First-principles data

We ran HSE06 hybrid DFT on PbO₂ (I4/m, tetragonal) and found that its calculated smallest direct band-gap energy Eg,dir is 1.62 eV, its calculated band gap with SOC is 1.49 eV, its ρ is 7.61 g/cm3 and its decomposition energy ΔEd (compound minus competing phases) is 68 meV/atom. In the lab, PbO2 (plattnerite (rutile type), P42/mnm) shows a density of 9.42 g/cm³. In the lab, PbO2 (β, P42/mnm) shows an optical gap of 1.7 eV. We ran HSE06 hybrid DFT on smithsonite (ZnCO₃) (R-3c, rhombohedral) and found that its calculated smallest direct band-gap energy Eg,dir is 6.84 eV.